When zinc atom replacing aluminum at the Σ3 [1-10](112) symmetric tilt grain boundary in RuAl of CsCl type (on an Al site at a distance of 1.4 Å from the grain boundary plane, 1 solute atom per 0.87 nm² of boundary) is calculated with r2SCAN (remark: not checked against measurements; the host has moments that may be an artifact), the solute segregation energy, referenced to a substitutional site in bulk RuAl (negative values favour segregation) is -0.29 eV.